amorphous InGaZnO4, O atom (bonded to 2 In, 1 Ga and 1 Zn; 2.99 Å from the defect) at interstitial H (charge +1; as a hydroxyl; nearest metals Ga at 2.4 Å, Ga at 2.5 Å, Zn at 2.7 Å, Ga at 3.0 Å and Ga at 3.1 Å) by HSE06 on r2SCAN geometries (remark: such values missed their lab check; a learned potential made the glass) -> ¹⁷O NMR quadrupolar coupling parameter C_Q -3.60 MHz
a-SiO2 (4.1 OH/nm²), surface O atom (bonded to 2 Si; 2.8 Å below the surface's top heavy atom; one of 14 alike) by r2SCAN on r2SCAN+rVV10 geometries (remark: one small patch, and a learned potential made the glass; the surface is metastable, as it has a lower form) -> initial-state Bader charge of O (no core hole) -1.62 e, QTAIM charge of O in the presence of the core hole, including the hole's charge -0.90 e, difference between the highest and lowest initial-state O 1s shifts of like atoms 0.65 eV